[DFT-r2SCAN] La₂NiO₆Si (P4/mmm), under 9 GPa (remark: not the ground state): net magnetization = 0.2 μB per atom
[DFT-PBEsol] titanium chromium nitride Ti₂CrN₃ (P3̄m1): net magnetization = 0.3 μB per atom